Crystal; Case; Theory; Greatest force pulling the H back [eV/Å]; Rise of the H at the greatest force [Å]; Angle of its flight from the normal (as the H comes clear) [degrees]; Kinetic energy of its lateral motion (as the H comes clear) [eV]; Kinetic energy of the slab (as the H comes clear) [eV]; Largest displacement in the slab (as the H comes clear) [Å]
initially bare Ge(100), with buckled dimers (p(2×2)), then modified (added HCl: 4.7 per nm²); recoil ejection of H from the surface, kick along the outward normal to the H atom, which has 1 H-Ge bond to the surface and lies 0.50 Å below the highest atom, 1.28 nm² cell at 0 K, one trajectory after a recoil of 3.377 eV; r2SCAN molecular dynamics; 2.99; 0.53; 21; 0.02; 0.04; 0.14